Q: What does r2SCAN give for tetragonal CaPd4Al8 in I4/mmm?
A: The average Bader volume per Ca atom is 13.3 Å3, the average Bader volume per Pd atom is 25.7 Å3 and the average Bader volume per Al atom is 11.7 Å3.

Q: What does r2SCAN+U give for tetragonal Rb2NaCu2F7 in I4/mmm?
A: The average Bader volume per Rb atom is 24.5 Å3, the average Bader volume per Na atom is 9.8 Å3, the average Bader volume per Cu atom is 8.4 Å3 and the average Bader volume per F atom is 14.4 Å3.

Task: estimate the r2SCAN result for orthorhombic Al8SiO14 in Pmc21.
Answer: average Bader volume per Al atom 3.5 Å3, average Bader volume per Si atom 3.0 Å3 and average Bader volume per O atom 15.4 Å3

Q: What does r2SCAN give for orthorhombic Sr2PdSi in Amm2?
A: The average Bader volume per Sr atom is 22.4 Å3, the average Bader volume per Pd atom is 35.4 Å3 and the average Bader volume per Si atom is 34.1 Å3.

Q: What does r2SCAN give for tetragonal V2Os2Al in I4/mmm?
A: The average Bader volume per V atom is 10.1 Å3, the average Bader volume per Os atom is 21.3 Å3 and the average Bader volume per Al atom is 4.4 Å3.

Q: What does r2SCAN give for cubic Cs2RbIrO6 in Fm-3m?
A: The average Bader volume per Cs atom is 33.9 Å3, the average Bader volume per Rb atom is 23.3 Å3, the average Bader volume per Ir atom is 9.1 Å3 and the average Bader volume per O atom is 15.5 Å3.

Q: What does r2SCAN+U give for monoclinic Ca2FeIrO6 in P21/c?
A: The average Bader volume per Ca atom is 11.2 Å3, the average Bader volume per Fe atom is 7.4 Å3, the average Bader volume per Ir atom is 11.1 Å3 and the average Bader volume per O atom is 12.1 Å3.

Task: estimate the r2SCAN result for SrCu2ZnGa in Imm2.
Answer: average Bader volume per Sr atom 18.6 Å3, average Bader volume per Cu atom 18.1 Å3, average Bader volume per Zn atom 19.2 Å3 and average Bader volume per Ga atom 19.8 Å3